Calculated properties

tetragonal Y4Sb2PBi (space group P4/mmm, #123) was studied in LDA (VWN) (remark: doubtful: it includes the strain energy of another functional's geometry), where its alloy formation enthalpy from the Pm-3m parent compounds Y4Sb3Bi and Y4P3Bi equals 44.93 meV per atom.